Task: estimate the rev-vdW-DF2 result for Hf(HI)(NH) adsorbed on Hf/N-terminated HfN(100) (remark: the program warned about an electronic state; some starts fell apart, so it may be short-lived).
Answer: intramolecular Hf–N bond length of the adsorbed species 2.00 Å and intramolecular N–H bond length of the adsorbed species 1.02 Å